Crystal	Space group	Method	Result
dysprosium tantalate	P2/c, no. 13	DFT (r2SCAN)	formation energy from the elements -3.6 eV per atom
SnI2·2H2O	I-4m2, no. 119	hybrid DFT (HSE06)	theoretical E_gap 1.5 eV